DFT results

## TiGeSb (space group P4/nmm)
DFT-r2SCAN results
mass per unit volume: 7.13 g/cm³
cohesive energy E_c: 4.15 eV per atom
Fermi-level density of states: 0.409 per eV per atom